Computed values

Q: What does r2SCAN+rVV10 and r2SCAN give for Cd2TeSe (space group I-42d)?
A: The wavenumber of the most intense infrared band is 149 cm^-1, the highest infrared intensity among the vibrational modes is 147 km/mol, the total infrared absorption intensity is 579 km/mol and the max. polar LO freq. is 197 cm^-1.
As measured, CdSe0.5Te0.5 (alloy, wurtzite, P63mc) has a zone-centre LO phonon of 157 cm⁻¹ (single crystal, 300 K, CdTe-like mode, average of A1 and E1, far-infrared reflectivity).